First-principles data

Q: What does DFT-r2SCAN give for an extra Zn atom in organosilicate glass (SiCOH) with one methyl group to each Si (charge +1, Fermi level at mid-gap, mean over cells' lowest sites) (remark: not checked against measurements; the glass is a bond-switching model)?
A: The E_sol (ref. bulk Zn) is 2.62 eV and the solution energy relative to an isolated Zn atom is 1.14 eV.

Task: estimate the r2SCAN+rVV10 on rescaled r2SCAN geometries result for N trapped at a vacancy in Nb (space group Im-3m) (N next to 6 Nb, including the vacancy's formation, N taken from NH3 with release of H2) (remark: not checked against measurements).
Answer: solution energy E_sol excluding zero-point energy 0.67 eV and impurity solution energy after r2SCAN zero-point correction 0.25 eV

Task: estimate the PBE0-D3(BJ) on r2SCAN+rVV10 geometries result for one Ne atom in Si3N4 (amorphous) (lowest-energy interstitial site of one cell, centre 2.7 Å from the nearest pristine host atom, shortest contact with the host Ne···N 2.72 Å) (remark: not checked against measurements; a learned potential made the glass).
Answer: incorporation energy E_inc (free-gas reference, negative means bound) 0.19 eV

Q: What does DFT-r2SCAN give for tantalum incorporated on the nickel sublattice in cubic nickel monoaluminide (space group Pm-3m, No. 221) (rich conditions defined by equilibrium with the elemental solids or by vacancy formation energies falling to zero, other intermetallic or compound phases disregarded) (remark: not checked against measurements)?
A: The dissolution energy of Ta from bulk Ta (Ni-rich) is 3.02 eV and the dissolution energy of Ta from bulk Ta (Al-rich) is 1.96 eV.

Q: What does PBEsol on r2SCAN geometries give for platinum incorporated on the carbon sublattice in cubic tantalum(IV) carbide (space group Fm-3m, No. 225) (remark: not checked against measurements)?
A: The solution energy of Pt relative to bulk Pt and diamond is 4.15 eV.

Task: estimate the DFT-r2SCAN result for O trapped at a vacancy of Al in PtAl2 (space group Fm-3m) (O next to 3 Al, one Pt atom moved from its own site to a site of Al, including the vacancy's formation, O taken from H2O with release of H2, removed Al referred to the pure element) (remark: not checked against measurements).
Answer: solution energy E_sol excluding zero-point energy 2.27 eV and E_sol (with ZPE) 2.04 eV

Task: estimate the r2SCAN+rVV10 result for one He atom in non-crystalline sp² BN (lowest-energy interstitial site of one cell, centre 2.76 Å from the nearest pristine host atom, shortest contact with the host He···B 2.76 Å) (remark: not checked against measurements; the glass is a bond-switching model).
Answer: incorporation energy E_inc (free-gas reference, negative means bound) -0.02 eV and vibrational zero-point contribution to the solution energy E_sol 0.03 eV

Task: estimate the r2SCAN+rVV10 on rescaled r2SCAN geometries result for phosphorus at an interstitial site in cubic elemental rhodium (space group Fm-3m, No. 225) (energetically preferred site, P with 6 neighboring Rh, referenced to P2 gas) (remark: not checked against measurements).
Answer: solution energy E_sol excluding zero-point energy -0.28 eV and impurity solution energy after r2SCAN zero-point correction -0.21 eV

Q: What does PBE0-D3(BJ) on r2SCAN+rVV10 geometries give for one He atom in hydrogenated amorphous silicon carbonitride (SiCN:H) with 21% H (modelled as Si46N32C26H28) (at one cell's lowest site, centred 2.23 Å from the nearest atom of the undisturbed glass, closest contact He to H 2.23 Å) (remark: not checked against measurements; the glass is a bond-switching model)?
A: The incorporation energy E_inc (free-gas reference, negative means bound) is -0.05 eV.

Task: estimate the rev-vdW-DF2 on r2SCAN+rVV10 geometries result for one H2 molecule in borophosphosilicate glass with three B and two P to 14 Si (modelled as Si28B6P4O75) (at one cell's lowest site, centred 2.98 Å from the nearest atom of the undisturbed glass, closest contact H to O 2.73 Å) (remark: not checked against measurements; the glass is a bond-switching model).
Answer: incorporation energy E_inc (free-gas reference, negative means bound) -0.14 eV

Q: What does DFT-r2SCAN give for potassium interstitial in amorphous Zr2Al2O7 (charge state +1, EF at midgap, averaged over the lowest-energy site of each cell) (remark: not checked against measurements; a learned potential made the glass)?
A: The E_sol (ref. bulk K) is -0.71 eV and the solution energy relative to an isolated K atom is -1.55 eV.

Q: What does DFT-r2SCAN give for molybdenum incorporated on the tantalum sublattice in tetragonal Ta4N3 (space group I4/mmm, No. 139) (chemically ordered alloy, lowest inequivalent site, X-rich limits defined by the pure elements or by vacancies becoming spontaneous, ignoring other phases) (remark: not checked against measurements)?
A: The dissolution energy of Mo from bulk Mo (Ta-rich) is 0.77 eV and the dissolution energy of Mo from bulk Mo (N-rich) is 0.49 eV.

Task: estimate the RPBE on rescaled r2SCAN geometries result for the V_Ru–C complex in cubic ruthenium monosilicide (space group Pm-3m, No. 221) (2 Si and 3 Ru around C, counting the energy to form the vacancy, diamond as the C source, removed Ru placed in a pure Ru reservoir) (remark: not checked against measurements).
Answer: solution energy E_sol excluding zero-point energy 4.24 eV

Q: What does PBEsol on r2SCAN geometries give for iridium interstitial in amorphous Ta75Si25 (geometry-optimized from the largest cavities, site average) (remark: not checked against measurements; a learned potential made the glass)?
A: The E_sol (ref. bulk Ir) is -0.11 eV.

Q: What does rev-vdW-DF2 on r2SCAN+rVV10 geometries give for one NH3 molecule in amorphous SiO2 (OH/Si = 1/6, modeled as Si36O75H6) (lowest-energy interstitial site of one cell, centre 2.25 Å from the nearest pristine host atom, shortest contact with the host N···H 1.60 Å) (remark: not checked against measurements; the glass is a bond-switching model)?
A: The incorporation energy E_inc (free-gas reference, negative means bound) is -0.83 eV.

Task: estimate the r2SCAN+rVV10 result for one Cl2 molecule in amorphous organosilica (SiCOH) with a quarter of its siloxane linkages replaced by Si-CH2-Si (represented by Si32C16O48H32) (lowest-energy interstitial site of one cell, centre 2.84 Å from the nearest pristine host atom, shortest contact with the host Cl···O 2.66 Å) (remark: not checked against measurements; the glass is a bond-switching model; for the intact gas, which may also react with the glass).
Answer: incorporation energy E_inc (free-gas reference, negative means bound) -0.55 eV and vibrational zero-point contribution to the solution energy E_sol 0.02 eV